Calculated properties

[r²SCAN] additional silver atom in the amorphous Si3N4 matrix, Fermi level at mid-gap (remark: not checked against measurements; a learned potential made the glass; the guest binds to a flaw of the glass in some cells): charge state with the lowest formation energy = 1 e
[r²SCAN+rVV10] a rearranged form of fluorinated α-Al2O3(1-102), with terminal F and bridging F, after replacing 1.6 O per nm² by 2 F each, 1.22 nm² cell (remark: a rebuilt layer, which a real surface needn't reach): average Bader charge before modification on lifted surface Al bonded to 2 added F = 2.62 e, mean net Bader charge after modification, lifted surface Al atoms bonded to 2 added F atoms = 2.62 e, mean length of the intact back bonds to F before the modification (lifted surface Al bonded to 2 F of the added atoms) = 1.814 Å, mean length of the intact back bonds to F after the modification (lifted surface Al bonded to 2 F of the added atoms) = 1.767 Å
[rev-vdW-DF2] bilayer of boron phosphide on MoSSe (Se-Mo-S from the bottom) midway between AbA Ba and AbA Cb stacking, sites lettered from the bottom, anions in capitals, strained to a common lattice (remark: not checked against measurements; sensitive to the choice of valence shells): stacking energy relative to AbA Ba = -5.11 meV per unit cell, distance from the top atomic plane of the lower layer to the bottom atomic plane of the upper layer = 3.391 Å
[r²SCAN+rVV10//rev-vdW-DF2] reaction Rh(acac)(cod)* → Rh(acac)* + cod* on Rh(211) precovered with 7.9 O per nm², 1.78 nm² cell, acac: acetylacetonate, cod: 1,5-cyclooctadiene (remark: the same calculation in rev-vdW-DF2 missed its lab check on clean surfaces' barriers; the surface itself rearranges; the clean surface was searched harder than the layer; DFT didn't follow the whole path; the slab's lower magnetic state isn't used; it binds differently on the clean surface): difference in gas-referenced transition-state energy between the covered and clean surfaces (covered − clean) = 2.97 eV
[r²SCAN on HSE06 geometries] monoclinic HfO2 [P2_1/c], pair made of an interstitial Li atom and a Ba-on-Hf substitution, charge 0, spin 1/2, about C1 symmetry, nucleus: O with 1 O at 2.06 Å and 3 Hf at 2.13 to 2.30 Å, with the most spin (remark: this charge is never the stable one): nuclear quadrupole coupling constant of ¹⁷O = -8.14 MHz, Voronoi spin population of the atom = 0.570 electrons
[HSE] diamond cubic Si [Fd-3m], Zn on Si's site next to interstitial Ni, charge -1, spin 1/2, about Cs symmetry, nucleus: Ni with 5 Si at 2.30 to 2.34 Å and 1 Zn at 2.38 Å, part of the defect and with the most spin (remark: transition-metal guests' couplings missed their lab check; the orbital term is left out, and may be large): ⁶¹Ni anisotropic hyperfine coupling (A∥ − A_iso)/2 = 39.4 MHz
[PBE0-D3(BJ)/SMD//B3LYP-D4] the aqueous oxidation of the Ge-Ge bond of GeH2(GeH3)-GeH3 (a cluster model of germanium) by HO2⁻, 1 further explicit water, etchant at 1 mol/L, one-step oxidation (remark: this method missed its lab check; with so few waters the barrier may be far off; ωB97M-V's barriers for Ge and SiGe are far above those from measured etch rates): Gibbs free energy barrier at 25 °C (largest rise from the reactants or any preceding minimum) = 98.6 kJ mol⁻¹, log10 of the Eyring rate constant per bond (s⁻¹) at 25 °C and 1 M etchant = -4.5
[transition-state theory with Eckart tunneling on ωB97M-V//ωB97X-D3(BJ)] insertion channel of the gas-phase SiF2 + Nb(CH3)3Cl2 reaction leading to Nb(SiF2CH3)(CH3)2Cl2 (remark: this method missed its lab check on rates; overstated, as the saddle lies below the reactants; may be far slower at low pressure): log10 of the per-collision reaction probability at 100 °C in the high-pressure limit = -3.5, log10 of the per-collision reaction probability at 200 °C in the high-pressure limit = -3.6, log10 of the per-collision reaction probability at 300 °C in the high-pressure limit = -3.7, log10 of the per-collision reaction probability at 400 °C in the high-pressure limit = -3.8
[RPBE//r²SCAN+rVV10] clean InP(110), reaction NH3(g) → NH2* + H* (dissociative adsorption; NH2 goes to the In atom and H to the P atom) at two bonded surface atoms (bare In and bare P), 1.47 nm² cell (remark: r2SCAN+rVV10 missed its lab check on barriers): transition-state energy above the adsorbed reactants = 1.93 eV, transition-state energy relative to the separated reactants = 1.22 eV, energy barrier in the reverse direction = 0.23 eV
[GGA-PBEsol] Au/Mo(110) (single adatom, 1.5% biaxial tensile strain) (remark: the same calculation in r2SCAN+rVV10 missed its lab check on metal adatoms): energy change on adsorbing an isolated atom on the surface (negative if bound) = -4.098 eV
[r²SCAN] WSi2 [I4/mmm], W vacancy defect (remark: this method missed its lab check on diffusion in compounds; uses lower magnetic states in which it wasn't relaxed): Em in the basal plane = 6.33 eV, c-axis migration barrier = 7.92 eV
[r²SCAN] bixbyite In2O3 [Ia-3], Re-on-In substitution, charge +4, on the In site with 6 O at 2.13 to 2.23 Å: average Bader charge of 4 O atoms 1.8 Å from the defect center = -1.04 e, average Bader charge of 2 O atoms 2.1 Å from the defect center = -1.21 e, average Bader charge of 6 In atoms 3.5 Å from the defect center = 1.93 e, average Bader charge of 2 O atoms 3.8 Å from the defect center = -1.26 e, Q_In (Bader, single atom at r = 3.9 Å from the defect centre) = 1.94 e